First-principles data

According to PBEsol, Al1 Os4 (#87) has a cell volume per atom of 14 Å3/atom. At the SevenNet-0+D3(BJ) (machine-learned potential) level, Al1 Ga1 S1 Se1 (#156) shows a cell volume per atom of 23 Å3/atom. At the r2SCAN level, Ge1 Ni1 Ru1 Si1 Sr1 (#44) (3/3 superlattice) shows a cell volume per atom of 18 Å3/atom. At the r2SCAN level, SrInSnH (P3m1) shows a cell volume per atom of 25 Å3/atom. At the PBEsol level, Nb4 S1 Se1 Te4 (#10) (2/2 superlattice) shows a cell volume per atom of 22 Å3/atom. According to HSE06, Pd1 Ru1 (#164) (2/2 superlattice) has a cell volume per atom of 14 Å3/atom. According to r2SCAN, Rh6 Sb1 Ta1 (#123) (1/1 superlattice) has a cell volume per atom of 15 Å3/atom. According to r²SCAN+D3(BJ), S2 Se2 Sn1 Ti1 (#10) (2/2 superlattice) has a cell volume per atom of 23 Å3/atom. At the PBEsol level, Pd1 Pt1 Sb2 Yb2 (#115) (1/1 superlattice) shows a cell volume per atom of 23 Å3/atom. According to PBEsol, Fe2 Mo1 Pt4 W1 (#123) (2/2 superlattice) has a cell volume per atom of 14 Å3/atom. At the MACE-MPA-0 (machine-learned potential) level, Ca1 In2 Mg4 O2 Sr1 (#123) (1/1 superlattice) shows a cell volume per atom of 20 Å3/atom. According to PBEsol, Fe2 Ge1 Mn1 (#123) has a cell volume per atom of 12 Å3/atom. At the PBEsol level, Bi1 Sb1 Se2 Te2 (#8) (1/1 superlattice) shows a cell volume per atom of 32 Å3/atom. At the PET-OMat-S (machine-learned potential) level, Au3 Cu1 In1 (#156) shows a cell volume per atom of 20 Å3/atom. At the PBEsol level, Ge1 Se2 (#122) shows a cell volume per atom of 27 Å3/atom. At the vdW-DF3-opt2 level, Ti2ON (P-62m) (1 + 1 superlattice) shows a cell volume per atom of 10 Å3/atom. According to PBEsol, Ag1 Ba1 Bi2 Pd1 (#129) has a cell volume per atom of 27 Å3/atom. According to HSE06, Ag1 Au1 In6 La2 (#99) (1/1 superlattice) has a cell volume per atom of 26 Å3/atom. According to PBEsol, Co2 Mg1 Si1 Sn1 Zn3 (#156) (1/1 superlattice) has a cell volume per atom of 15 Å3/atom. At the PBEsol level, Bi1 Ru2 Sb1 (#26) (1/1 superlattice) shows a cell volume per atom of 19 Å3/atom. At the r²SCAN+D3(BJ) level, Mo1 Nb1 Se4 (#160) (4/4 superlattice) shows a cell volume per atom of 21 Å3/atom. At the PBEsol level, Al2 As1 P2 Sb1 Tl2 (#25) (1/1 superlattice) shows a cell volume per atom of 27 Å3/atom. According to r²SCAN+rVV10, TaMoIrRh (Pmmm) has a cell volume per atom of 15 Å3/atom. According to HSE06, AlGaSe3 (Pmm2) (1 + 1 superlattice) has a cell volume per atom of 26 Å3/atom.